Computed values

When the oxidation of the Ge-H bond in the SiGe cluster model GeH(SiH₃)(OH)-H by aqueous peracetic acid (+3 explicit H2O, 1 M etchant, 1-step oxidation) is calculated with PBE0-D3(BJ)/SMD//B3LYP-D4 (remark: this method missed its lab check; B3LYP-D4 and ωB97M-V disagree, so the saddle may be misplaced; ωB97M-V's barriers for Ge and SiGe are far above those from measured etch rates), the Δ‡G at 25 °C (greatest increase from the reactants or any preceding local minimum) is 92.4 kJ/mol and the log10 k (Eyring, per bond, k in s⁻¹, 25 °C, 1 M etchant) is -3.4.
When the aqueous cleavage of the Si-O bond of SiF3-OGe(OH)3 (a cluster model of SiGe's oxide) by water (helped by H3PO4) (3 additional explicit H₂O, etchant at 1 mol L⁻¹, associative reaction path) is calculated with ωB97M-V/SMD//B3LYP-D4 (remark: this method missed its lab check), the Δ‡G at 25 °C (greatest increase from the reactants or any preceding local minimum) is 41.3 kJ/mol, the log10 k (Eyring, per bond, k in s⁻¹, 25 °C, 1 M etchant) is 5.6 and the log_10 of the second-order transition-state theory rate constant per bond in M⁻¹ s⁻¹ (25 °C, dilute limit) is 5.6.
When the aqueous cleavage of the Si-N bond of Si(OH)2-NH in the ring Si(OH)2NH(SiH2NH) (a cluster model of silicon nitride) by H3PO4 (3 further explicit waters, etchant at 1 mol/L, associative path) is calculated with ωB97M-V/SMD//B3LYP-D4 (remark: this method missed its lab check; rough, as its top isn't a saddle; ωB97M-V's Si-N barriers are far below those from measured etch rates), the Δ‡G at 25 °C (greatest increase from the reactants or any preceding local minimum) is 11.2 kJ/mol and the log10 k (Eyring, per bond, k in s⁻¹, 25 °C, 1 M etchant) is 10.8.
We ran PBE0-D3(BJ)/SMD//B3LYP-D4 on the aqueous cleavage of the Si-N bond of SiH2(NH2)-NHSiH3 (a cluster model of hydrogen-rich nitride or polysilazane) by F⁻ (with 3 extra explicit water molecules and 1 M etchant, via an associative route other than the lowest route identified) (remark: this method missed its lab check; rough, as a constrained structure stands in for a saddle; ωB97M-V's Si-N barriers are far below those from measured etch rates) and found that its Δ‡G at 25 °C (greatest increase from the reactants or any preceding local minimum) is 69.4 kJ/mol.